First-principles data

Calculations on zincblende SiGe(110) surface (H-passivated thin film, t = 13.8 Å) with PBEsol yield a valence band maximum below the vacuum level of 4.43 eV.